First-principles data

When an Au6Cs5(111) slab (space group P4/mmm, No. 123) is calculated with DFT-r2SCAN, the γ_surf is 0.18 J m⁻².
When MoGaSbSe5 (space group P-3, No. 147) is calculated with r²SCAN+rVV10, the calculated direct band gap is 0.50 eV.
We ran r²SCAN+rVV10 on AgSc2O2(PO4) (space group P2/m) and found that its volume is 12.5 Å³ per atom.
When TaUNaO6 (space group Pnma, No. 62) is calculated with r²SCANh, the calculated E_gap is 3.05 eV.
When CaSrSi2F12 (space group R-3m, No. 166) (gap: G0W0, wavelength: 157, thickness: 500) is calculated with r²SCAN with independent particles and G0W0's gap, where absorption reaches 1 per μm (remark: 0.71 eV above the gap), the optical absorption edge taken at α = 1 μm⁻¹ is 13.63 eV.
We ran r²SCAN+U on TcOsCrO6 (space group R3, No. 146) and found that its net spin moment is 0.33 μ_B/atom.
When WGa3N5 (space group Pca2_1, No. 29) is calculated with DFT-r2SCAN, the enthalpy of formation is -0.48 eV per atom.
When AlCo9 (space group P4/m, No. 83) (compare: mixture) is calculated with RPBE against the same mixture relaxed again, the ΔE_RPBE vs. competing-phase mixture is 84 meV/atom.
We ran r²SCAN+U on NbNiYO5 (space group P-1, No. 2) and found that its enthalpy of formation is -2.92 eV per atom.
When NbCo2BaN3 (space group P4/nmm, No. 129) is calculated with DFT-r2SCAN, the enthalpy of formation is -0.57 eV per atom.
We ran r²SCAN+U on Fe3LaBaO7 (space group P2_1, No. 4) and found that its enthalpy of formation is -2.41 eV per atom.
We ran HSE06+D3 on C20H18O2N4 (space group C2/m) and found that its calculated direct band gap is 1.74 eV, its mass density is 1.31 g/cm3 and its E_hull (compound itself excluded from the hull) is 389 meV/atom.
We ran r²SCAN+U on V3BO6 (space group Pnma, No. 62) and found that its mass density is 4.46 g/cm3 and its E_hull (compound itself excluded from the hull) is -3 meV/atom.
We ran DFT-r2SCAN on GeSi2O2 (space group P2, No. 3) and found that its enthalpy of formation is -1.75 eV per atom.
We ran r²SCAN0 on ScLi3F6 (space group P-3c1, No. 165) and found that its net spin moment is 0.00 μ_B/atom.
When the (001) surface of MoReOs8 (space group Amm2) is calculated with DFT-r2SCAN, the γ_surf is 3.42 J m⁻².
When V7Ti4MgO16 (space group R-3m, No. 166) is calculated with r²SCAN+U, the volume is 11.0 Å³ per atom.
We ran r²SCAN+U on V2TiO6 (space group Pmn2_1, No. 31) and found that its calculated E_gap is 0.57 eV.
When Be6Mn2CrNb4 (space group R-3m, No. 166) is calculated with DFT-r2SCAN, the maximum on-site magnetic moment is 3.34 μ_B, the magnetisation μ0M is 0.00 T, the Fermi-level spin polarization magnitude is 0.00 % and the E(lowest non-FM order) − E(FM) is -68 meV per magnetic atom.
When BaMnCrO6 (space group P63mc) is calculated with r²SCAN+U, the volume is 13.8 Å³ per atom.
We ran DFT-HSE06 on SbBr (space group P2_1/m, No. 11) and found that its calculated E_gap is 1.43 eV.
We ran diffusion Monte Carlo on cohesion (with LDA's fixed nodes) on tetragonal BaCN2 and found that its DMC atomization energy per atom is 5.69 eV per atom.
We ran r²SCAN+rVV10 on a Sn4TeS3(211) slab (space group Pm-3m, No. 221) and found that its γ_surf is 0.17 J m⁻².
Measurements on GeO2 (phase not stated) find a density of 4.228 g/cm³ (given as specific gravity). Measurements on GeO2 (tetragonal, P42/mnm) find a cohesive energy of 4.9919 eV per atom (0 K). When alpha-PbO2-type GeO2 (space group Pbcn, No. 60) is calculated with DFT-r2SCAN, the mass density is 6.35 g/cm3, the E_hull (compound itself excluded from the hull) is 36 meV/atom and the E_coh is 4.97 eV per atom.
When OsMnCa2O6 (space group P2_1/c, No. 14) is calculated with r²SCAN+U, the net spin moment is 0.00 μ_B/atom.
When ScFe3Li2Te6 (space group P-31m, No. 162) is calculated with DFT-r2SCAN, the enthalpy of formation is -0.55 eV per atom.
We ran DFT-r2SCAN on VCeO4 (space group C2/m, No. 12) (remark: the magnetic order is undecided) and found that its net spin moment is 0.17 μ_B/atom.
When Cd3Cs2S6 (space group C2/c, No. 15) is calculated with r²SCAN+rVV10, the mass density is 4.26 g/cm3, the E_hull (compound itself excluded from the hull) is 98 meV/atom and the E_coh is 2.98 eV per atom.
When ScCuS2 (space group P6_3/mmc, No. 194) is calculated with DFT-r2SCAN, the mass density is 3.30 g/cm3, the E_hull (compound itself excluded from the hull) is 96 meV/atom and the E_coh is 4.84 eV per atom.
When Mn3P (space group I4/mmm) is calculated with DFT-r2SCAN, the net spin moment is 0.34 μ_B/atom.
When Be3SiB2 (space group Pnma, No. 62) is calculated with DFT-HSE06, the calculated E_gap is 0.22 eV.
When In2MoO6 (space group Pbcn) is calculated with DFT-r2SCAN, the enthalpy of formation is -1.94 eV per atom.